YSc2InN in P4/mmm was studied in HISS, where its density of electronic states g(E) within roughly 0.4 eV on either side of the Fermi level equals 0.412 states/eV per atom.

Within HSE06, ordered CGe0.5Si2.5 in Pmm2, #25 is found to have a density of electronic states g(E) within roughly 0.4 eV on either side of the Fermi level of 0.027 states/eV per atom and a highest Γ-point phonon frequency of the simulation cell of 837.7 cm-1.